Calculated properties

Compound, Case, Theory, Remark, Isotropic ⁶⁷Zn hyperfine coupling [MHz], Principal ⁶⁷Zn hyperfine value (smallest in size) [MHz], Principal ⁶⁷Zn hyperfine value (middle in size) [MHz], Principal ⁶⁷Zn hyperfine value (largest in size) [MHz]
am-InGaZnO4, "Zn atom (neighbours O at 1.86 and 1.92 Å; nearest metal Ga at 2.70 Å; 1.83 Å from the defect) with the most spin in its sphere at an O vacancy (charge +1; the missing O was bonded to 1 Ga and 2 Zn; nearest metals Zn at 1.8 Å, Ga at 1.8 Å, Zn at 2.3 Å, Zn at 2.6 Å and Zn at 3.2 Å)", HSE06 on r2SCAN geometries, not checked against measurements; a learned potential made the glass; it may ionize in a larger cell; the isotropic part lacks core polarization; this form is never the stable one in HSE06, 342, 330, 335, 361